{"formula": "amorphous SiO2–MgO–Y2O3 (71.8 mol% SiO2, 25.6 mol% MgO, 2.6 mol% Y2O3)", "xc": "a learned potential", "mass density ρm [g cm⁻³]": 2.521, "number density [atoms/nm³]": 71.578, "mean cationic coordination number": 4.268}
{"formula": "amorphous SiO2–Al2O3–ZnO (70.2 mol% SiO2, 17 mol% Al2O3, 12.9 mol% ZnO)", "xc": "r2SCAN with HSE06's shift", "remark": "a learned potential made the glass", "computed Tauc bandgap Eg [eV]": 5.437, "index of refraction at 633 nm": 1.553}
{"formula": "amorphous Ge19Sb18Te51Se12 (at.%)", "xc": "r2SCAN+rVV10", "remark": "a learned potential made the glass", "material density [g cm⁻³]": 5.500, "Young's modulus [GPa]": 20.448, "CN_avg": 2.680, "average nearest-neighbor bond length [Å]": 2.727, "energy of formation from the elements [eV atom⁻¹]": -0.011}
{"formula": "amorphous Si84Ba6B5Y5 oxynitride with 22% N", "xc": "r2SCAN+rVV10", "remark": "a learned potential made the glass", "cv (harmonic, 500 K) [J/g·K]": 0.838, "cv (harmonic, 600 K) [J/g·K]": 0.894}
{"formula": "amorphous Si92Mg8 oxynitride with 21% N", "xc": "a learned potential", "mass density ρm [g cm⁻³]": 2.467, "number density [atoms/nm³]": 74.138, "mean cationic coordination number": 4.042}
{"formula": "amorphous Ge29Sb14Se57 (at.%)", "xc": "r2SCAN+rVV10", "remark": "a learned potential made the glass", "electronic dielectric constant εel": 10.1, "static dielectric constant": 19.2}
{"formula": "amorphous Fe79P21 (at.%)", "xc": "DFT (r2SCAN)", "remark": "a learned potential made the glass", "cv (harmonic, 100 K) [J/g·K]": 0.251, "cv (harmonic, 150 K) [J/g·K]": 0.346, "cv (harmonic, 200 K) [J/g·K]": 0.398, "cv (harmonic, 250 K) [J/g·K]": 0.427, "cv (harmonic, 300 K) [J/g·K]": 0.445, "cv (harmonic, 400 K) [J/g·K]": 0.465}
{"formula": "amorphous SnO2–SiO2–MgO–Ga2O3 (57.4 mol% SnO2, 20.5 mol% SiO2, 19.5 mol% MgO, 2.6 mol% Ga2O3)", "xc": "r2SCAN+rVV10", "remark": "a learned potential made the glass", "⟨Z*⟩ of Ga [e]": 2.98, "⟨Z*⟩ of Mg [e]": 2.16, "⟨Z*⟩ of O [e]": -1.94, "⟨Z*⟩ of Si [e]": 3.35, "⟨Z*⟩ of Sn [e]": 3.98}
{"formula": "amorphous Si66B27Ba7 oxynitride with 19% N", "xc": "r2SCAN+rVV10", "remark": "a learned potential made the glass", "cv (harmonic, 500 K) [J/g·K]": 0.889, "cv (harmonic, 600 K) [J/g·K]": 0.953}
{"formula": "amorphous Ge10Se90", "xc": "r2SCAN+rVV10", "remark": "a learned potential made the glass; its conductivities tend to be high", "κ_min (Cahill-Pohl, 300 K) [W/m·K]": 0.23, "Cahill minimum lattice thermal conductivity κ_min at high temperature [W/m·K]": 0.23, "longitudinal sound velocity [km s⁻¹]": 1.98, "S-wave velocity [km s⁻¹]": 1.05}
{"formula": "amorphous Sb36Ge31Se33", "xc": "r2SCAN with HSE06's shift", "remark": "a learned potential made the glass; this method failed a lab check: Tauc gap, between like materials", "computed Tauc bandgap Eg [eV]": 0.291}
{"formula": "amorphous Ta2O5–GeO2–Al2O3 (44.3 mol% Ta2O5, 47.3 mol% GeO2, 8.4 mol% Al2O3)", "xc": "r2SCAN+rVV10", "remark": "a learned potential made the glass", "electronic dielectric constant εel": 3.75, "static dielectric constant": 14.1}
{"formula": "amorphous HfO2–Ta2O5–BaO (67.5 mol% HfO2, 20.5 mol% Ta2O5, 12 mol% BaO)", "xc": "DFT (r2SCAN)", "remark": "a learned potential made the glass", "static dielectric constant": 18.221}
{"formula": "amorphous Al51Mg49 oxide", "xc": "r2SCAN+rVV10", "remark": "a learned potential made the glass", "material density [g cm⁻³]": 2.99}
{"formula": "amorphous TiO2–Ta2O5–TeO2 (77.4 mol% TiO2, 7.5 mol% Ta2O5, 15.1 mol% TeO2)", "xc": "r2SCAN+rVV10", "remark": "a learned potential made the glass", "material density [g cm⁻³]": 4.878, "Young's modulus [GPa]": 112.256, "mean cationic coordination number ⟨CN⟩": 5.399, "average nearest-neighbor bond length [Å]": 1.944, "energy of formation from the elements [eV atom⁻¹]": -2.950}
{"formula": "amorphous Sb17Te83 (at.%)", "xc": "hybrid DFT (HSE06)", "remark": "a learned potential made the glass", "computed gap without tail states [eV]": 1.029}